1. ordered Ge0.125Si0.875 (I-42m): HSE06 hybrid DFT computed smallest direct gap 1.23 eV, computed band gap including spin-orbit coupling 1.02 eV, crystallographic density Dx 2.74 g/cm³, ΔE vs. competing phases 6 meV/atom
2. Zn(OH)F (Pnma): r2SCAN meta-GGA bulk modulus B0 80 GPa
3. CoGaO3 (C2/m): r2SCAN meta-GGA net magnetization 0.00 μB per atom
4. LiZn2BS4 (Pmc21): r2SCAN meta-GGA enthalpy of formation -0.94 eV per atom